First-principles data

r²SCAN+rVV10 gives a Zr atom (in C6H18N3Zr; bonded to 3 N, and to O and Cl of the surface) of the adsorbed product of the step O-H* + Zr(NMe2)4 → O-Zr(NMe2)3* + HNMe2 on chlorinated α-phase Al2O3(0001) bearing 5.1 terminal chlorine (Cl) and 5.1 bridging OH groups per nm² (0.73 nm⁻² coverage) (remark: the product may have lower forms) a length of the shortest zirconium–nitrogen bond of 2.00 Å, a largest bonded Zr–N distance of 2.29 Å, a zirconium–oxygen bond distance to the surface of 2.48 Å, a zirconium–chlorine bond distance to the surface of 2.61 Å and a height above the topmost non-hydrogen atom of the adsorbate-free surface of 0.1 Å.
r²SCAN+rVV10 gives a Zr atom (bonded to 3 N and 2 C, and to 2 O of the surface) of intact adsorbed ZrCp(NMe2)3 on OH-terminated m-ZrO2(-111) (4.5 bridging OH nm⁻²) (0.75 nm⁻² coverage) (remark: partly dissociated, with a bond stretched by over 18%; a bond of the surface opens) a length of the shortest zirconium–nitrogen bond of 2.13 Å, a largest bonded Zr–N distance of 2.25 Å, a length of the shortest zirconium–carbon bond of 2.61 Å, a largest bonded Zr–C distance of 2.84 Å, a closest Zr–O contact distance to the surface of 2.11 Å and a maximum bond length r_max(Zr–O_surf) of 2.39 Å.